Calculated properties

Within DFT (r2SCAN), AgCu₂Cl₄ in P-42m (P = 1 GPa) (remark: doubtful: the average over energy may be far from the value at the Fermi level itself, and can even change the other way) is found to have a density of states within about 0.2 eV of the Fermi level of 1.045 states/eV per atom. Within OFR2, Ag2Bi2SeS5 in Cm (at 3 GPa) (remark: doubtful: the average over energy may be far from the value at the Fermi level itself, and can even change the other way) is found to have a density of states within about 0.2 eV of the Fermi level of 0.467 states/eV per atom.